Computed values

crystal; case; functional; remark; Bader effective charge of that N [e]
N on O's site in amorphous Ga-Zn oxide (Ga:Zn = 1:1); charge 0, with N bonded to Ga at 1.91 Å, Ga at 1.92 Å, Zn at 1.93 Å; r²SCAN; a learned potential made the glass; -1.17
N_O in amorphous In-Ga oxide (In:Ga = 1:5); q = 0, d(N–Ga) = 1.89, 1.91, 2.11 Å; r²SCAN; a learned potential made the glass; -1.15